Computed values

Task: estimate the r2SCAN+rVV10 result for the band of the N-H stretch of hydrogen-bonded NH bonded to C and Si (one mode per cell) at the reacting site before the step O-SiH2(NHtBu)* + H2O → O-SiH2(OH)* + tBuNH2 (earlier: SiH2(NHtBu)2 binds at O-H and loses NHtBu as tBuNH2) on amorphous InGaZnO4 with 6.9 OH per nm² (1.2 nm² cell) (remark: not checked against measurements; one small patch, and a learned potential made the glass).
Answer: infrared intensity (per cell, field normal to the surface) 82 km/mol

Q: What does LAK with a full core hole on r2SCAN geometries give for an O atom (neighbours In at 2.04 Å (which has 5 O), In at 2.12 Å (6 O), In at 2.21 Å (6 O)) in amorphous In-Ga oxide (In:Ga = 3:1) (defect-free, quenched sample 8, 1 eV broadening, energy scale calibrated to ZnO's measured peak) (remark: such values missed their lab check; a learned potential made the glass)?
A: The onset of the O K-edge absorption (where the cross-section reaches 0.25 Mb) is 530.98 eV, the centroid of the O K-edge absorption (over 528 to 548 eV) is 538.30 eV, the peak energy of the O K-edge absorption (1st of 3 peaks) is 532.9 eV, the peak energy of the O K-edge absorption (2nd of 3 peaks) is 537.5 eV and the peak energy of the O K-edge absorption (3rd of 3 peaks) is 545.4 eV.

Q: What does HISS give for Zr on Y's site in cubic Y2O3 (Ia-3) (on the Y site with 6 O neighbours at a mean 2.28 Å, net spin 1 μB at charge 0 and 0 μB at charge -1, in a metastable form at charge 0) (remark: such values missed their lab check)?
A: The relaxation energy (charge 0, from the geometry of charge -1) is 1.23 eV, the Huang Rhys factor (charge 0, from the geometry of charge -1) is 34, the effective phonon energy (charge 0, along the 0/-1 configuration coordinate) is 31 meV, the relaxation energy (charge -1, from the geometry of charge 0) is 1.03 eV, the Huang Rhys factor (charge -1, from the geometry of charge 0) is 31 and the effective phonon energy (charge -1, along the 0/-1 configuration coordinate) is 27 meV.

Task: estimate the HSE06-D3(BJ)//r2SCAN+rVV10 with a ωB97M-V cluster correction result for the etch step (*O)3Si(CH3) + HF(g) + NH3(g) → (*O)2SiF(CH3) + *OH + NH3(g) (HF breaking the Si-O back bond, with NH3 as the proton's relay) on α-cristobalite SiO2(101) with a surface Si-CH3 density of 4.9 nm⁻² (1.63 nm² cell) (remark: not checked against measurements; a better way to the gas may need less).
Answer: desorption energy of the gaseous product 0.16 eV

Task: estimate the HSE06 result for Cr on C's site in C (Fd-3m) (charge -1, spin 1/2, about D2d symmetry, nucleus: Cr with 12 C at 1.78 to 2.57 Å, part of the defect and with the most spin).
Answer: net spin on the atom (in its Voronoi cell) 0.949 electrons, net s spin on the atom (in its PAW sphere) 0.043 electrons, net p spin on the atom (in its PAW sphere) -0.003 electrons and net d spin on the atom (in its PAW sphere) 0.970 electrons

Q: What does r2SCAN+rVV10 give for the band of the Ge-O stretch of OH bonded to Ge (3 modes per cell) at the reacting site before the step O-H* + MoO2Cl2 → O-MoO2Cl* + HCl on Ge(100)-(2×1), with one OH and one H on each dimer, and every OH on the same side of the row (1.3 nm² cell) (remark: not checked against measurements)?
A: The infrared intensity (per cell, field normal to the surface) is 77 km/mol.

Task: estimate the r2SCAN+rVV10 result for a C atom (in CH3Zn; bonded to 3 H and Zn) of reacted ZnMe2 (split into CH3Zn (on Ge) and CH3 (on Si)) on Si0.5Ge0.5(100)-(2×1), with one H on each dimer atom (coverage 0.82 per nm²) (remark: one random arrangement of the alloy; other products may be lower).
Answer: bond length C-H 1.09 Å, bond length C-Zn 1.92 Å and height above the adsorbate-free surface's top heavy atom 4.2 Å

Task: estimate the r2SCAN with semicore states result for an O atom (bonded to 3 In at 2.00 to 2.07 Å) in amorphous In-Ga-Zn-O (In:Ga:Zn = 3:1:1) (defect-free, quenched sample 7) (remark: such values missed their lab check; a learned potential made the glass).
Answer: quadrupole coupling C_Q of ¹⁷O 5.25 MHz